Calculated properties

We ran HSE06 on a (0 1 0) slab of NiSbAs (Pmn21) (9.8 Å film) and found that its calculated band gap is 0.00 eV. We ran PET-MAD-S 1.6 (machine-learned potential) on Rb2TeBr4I2 (I4/m) and found that its shear modulus (VRH average) is 5.11 GPa, its VRH Young's modulus is 13.32 GPa, its elastic constant C11 is 19.12 GPa, its elastic constant C12 is 5.26 GPa, its elastic constant C13 is 8.39 GPa and its elastic constant C33 is 20.10 GPa.